Simulation summary

t-ZrO2:Sr (P42/nmc) with 3.12% Sr on the cation sublattice and 1.56% charge-compensating V_O on the O sublattice, zero stress, one Zr31SrO63 special quasirandom structure (SQS) by HSE06 (remark: the same calculation in r2SCAN+rVV10 missed its lab check; functionals disagree widely) => orientationally averaged static dielectric constant, clamped cell 79.3, lowest principal clamped static permittivity ε^S 20.9, intermediate principal clamped static permittivity ε^S 72.1, largest eigenvalue of the static dielectric tensor at fixed strain 144.7
Hf0.5Zr0.5O2:Ba (Pca2₁, 3.12% cation-site substitution, 1.56% of O sites vacant for charge balance), (001) epitaxial film, -2% biaxial strain, alloy modeled by one Zr16Hf15BaO63 SQS by LDA (remark: not checked against measurements) => orientationally averaged static dielectric constant, clamped cell 21.9, clamped out-of-plane dielectric constant of the film (static) 24.1, average ion-clamped dielectric constant ε_∞ 5.33, κ along the long axis a (static, fixed strain) 19.2, b-axis static k value at fixed strain 22.5, κ along the polar axis c (static, fixed strain) 24.1
ZrO2:Ba (Pca2₁, 3.12% cation-site substitution, 1.56% of O sites vacant for charge balance), (111) epitaxial film, +1% biaxial strain, alloy modeled by one Zr31BaO63 SQS by LDA (remark: not checked against measurements) => orientationally averaged static dielectric constant, clamped cell 25.8, clamped out-of-plane dielectric constant of the film (static) 25.2, average ion-clamped dielectric constant ε_∞ 5.46, κ along the long axis a (static, fixed strain) 22.3, b-axis static k value at fixed strain 27.3, κ along the polar axis c (static, fixed strain) 27.6
Pca2₁ Hf0.5Zr0.5O2 with an uncompensated oxygen-vacancy concentration of 1.56% of the O sublattice, (111) epitaxial film, +2% biaxial strain, alloy modeled by one Hf16Zr16O63 SQS by LDA (remark: not checked against measurements) => orientationally averaged static dielectric constant, clamped cell 25.0, clamped out-of-plane dielectric constant of the film (static) 23.8, average ion-clamped dielectric constant ε_∞ 5.55, κ along the long axis a (static, fixed strain) 21.7, b-axis static k value at fixed strain 27.4, κ along the polar axis c (static, fixed strain) 25.8
tetragonal (P42/nmc) Hf0.5Zr0.5O2 with Gd on 12.5% of the cation sites, Ce on 6.25% of the cation sites and compensating vacancies on 3.12% of the O sites, stress-free, one quasi-random Hf13Zr13Gd4Ce2O62 cell by PBEsol (remark: the same calculation in r2SCAN+rVV10 missed its lab check; the tetragonal cell is distorted, and is tetragonal only on average; nearer to cubic than to tetragonal) => orientationally averaged static dielectric constant, clamped cell 29.6, lowest principal clamped static permittivity ε^S 27.8, intermediate principal clamped static permittivity ε^S 29.0, largest eigenvalue of the static dielectric tensor at fixed strain 31.9
perovskite modification of CaTiO3, (111) film clamped to the lattice of SrRuO3, space group Pc, pseudocubic axes a ≤ b ≤ c, single domain at 0 K and fixed strain by PBEsol (remark: the same calculation in r2SCAN+rVV10 missed its lab check; the cell is polar, so this may be a frozen ferroelectric's response; r2SCAN+rVV10 overestimates undoped CaTiO3's permittivity) => isotropic average of the static dielectric tensor 168, static dielectric constant ε_s normal to the film plane 169, static k-value in the a direction 217, static ε_r along b 217, static relative permittivity along the c axis 70.6
monoclinic P21/c Hf0.5Zr0.5O2 with 6.25% cation-site Mg doping and 3.12% of O sites vacant for charge compensation, -2% biaxial strain relative to the polar phase's (001) plane, lowest-energy orientation for this phase, one Hf15Zr15Mg2O62 SQS cell by LDA (remark: not checked against measurements) => orientationally averaged static dielectric constant, clamped cell 17.2, static permittivity normal to the film at fixed strain, with its long axis along the film's normal and its twofold axis in the film's plane 15.3, average ion-clamped dielectric constant ε_∞ 5.01, lowest principal clamped static permittivity ε^S 15.3, intermediate principal clamped static permittivity ε^S 17.8, largest eigenvalue of the static dielectric tensor at fixed strain 18.4
monoclinic P21/c ZrO2 with 6.25% cation-site Gd doping and 1.56% of O sites vacant for charge compensation, +3% biaxial strain relative to the polar phase's (111) plane, lowest-energy orientation for this phase, one Zr30Gd2O63 SQS cell by LDA (remark: not checked against measurements) => orientationally averaged static dielectric constant, clamped cell 20.7, static relative permittivity perpendicular to the film plane, strain held fixed, long axis inclined about 55° and twofold axis about 55° to the normal, the normal within the obtuse monoclinic angle 20.6, average ion-clamped dielectric constant ε_∞ 5.34, lowest principal clamped static permittivity ε^S 17.4, intermediate principal clamped static permittivity ε^S 21.8, largest eigenvalue of the static dielectric tensor at fixed strain 22.9
anatase TiO2 with 1 N for O and 1 F for O in 8 formula units, lowest arrangement found, stress-free, space group Cmm2, the ideal anatase cell's axes a ≤ b, single domain at 0 K and fixed strain by LDA (remark: the same calculation in r2SCAN+rVV10 missed its lab check) => isotropic average of the static dielectric tensor 43.0, static k-value in the a direction 48.7, static ε_r along b 54.7, static relative permittivity along the c axis 25.7
monoclinic P21/c Hf0.5Zr0.5O2, +1% biaxial strain relative to the polar phase's (111) plane, lowest-energy orientation for this phase, one Hf16Zr16O64 SQS cell by r²SCAN+rVV10 (remark: not checked against measurements) => orientationally averaged static dielectric constant, clamped cell 19.7, static relative permittivity perpendicular to the film plane, strain held fixed, long axis inclined about 55° and twofold axis about 55° to the normal, the normal within the obtuse monoclinic angle 20.9, average ion-clamped dielectric constant ε_∞ 4.91, lowest principal clamped static permittivity ε^S 17.2, intermediate principal clamped static permittivity ε^S 20.4, largest eigenvalue of the static dielectric tensor at fixed strain 21.6
tetragonal (P42/nmc) ZrO2, clamped to the polar phase's (101) plane at +1% biaxial strain, in its own lowest orientation by r2SCAN (remark: the same calculation in r2SCAN+rVV10 missed its lab check) => orientationally averaged static dielectric constant, clamped cell 56.6, static κ normal to the film at fixed strain, fourfold axis about 45° off the film normal 45.8, lowest principal clamped static permittivity ε^S 17.7, intermediate principal clamped static permittivity ε^S 74.5, largest eigenvalue of the static dielectric tensor at fixed strain 77.6
tetragonal (P42/nmc) ZrO2 with La on 12.5% of the cation sites and compensating vacancies on 3.12% of the O sites, with the dopants filling adjacent cation planes in turn, normal to the polar phase's a axis, Zr28La4O62 periodic cell, no epitaxial constraint, relaxed lattice by HSE06 (remark: the same calculation in r2SCAN+rVV10 missed its lab check; the tetragonal cell is distorted, and is tetragonal only on average; the cell is held, and may deform if free; functionals disagree widely) => orientationally averaged static dielectric constant, clamped cell 47.1, lowest principal clamped static permittivity ε^S 29.7, intermediate principal clamped static permittivity ε^S 35.4, largest eigenvalue of the static dielectric tensor at fixed strain 76.2